Q: What does DFT-r2SCAN give for RuV4TaO12 in Cmmm (remark: doubtful: it includes the strain energy of another functional's geometry)?
A: The E$_{form}$ is -2.5 eV atom⁻¹.

Q: What does PET-OMat-S (machine-learned potential) give for Bi4Se3 in R-3m?
A: The E$_{form}$ is -0.2 eV atom⁻¹.